| crystal | space group | system | method | remark | surface formation energy [J/m2] |
|---|---|---|---|---|---|
| orthorhombic ScHfZr$_{2}$(001) surface | No. 62 | film thickness 6.4 Å | r²SCAN | - | 1.82 |
| tetragonal K$_{2}$NaNbO$_{4}$(100) surface | No. 82 | film thickness 11.4 Å | GGA-PBEsol | - | 0.38 |
| monoclinic ordered In$_{0.25}$Al$_{0.75}$Sb(010) surface | No. 8 | film thickness 8.9 Å | LDA | doubtful: it includes the strain energy of another functional's geometry | 0.66 |
| tetragonal CoPt$_{5}$Ni$_{4}$(110) surface | No. 123 | film thickness 5.7 Å | HSE | doubtful: it includes the strain energy of another functional's geometry | 1.89 |